Calculated properties

At the PET-MAD-S 1.6 (machine-learned potential) level, MoTi (Cmmm, #65) (+2.4% shear, axes [100] and [010]) shows a lowest optical phonon at the zone centre (negative if imaginary) of 171.1 cm⁻¹.